Computed values

At the r2SCAN, with independent particles level, hexagonal ScFeGe in No. 189 shows a film's extinction coefficient k at 248 nm of 2.16 and a film's refractive index n at 248 nm of 2.21.
At the DFT-r2SCAN level, tetragonal ZnInGaTe₄ in No. 82 shows a shear modulus of 19 GPa and a Young's modulus of 47 GPa.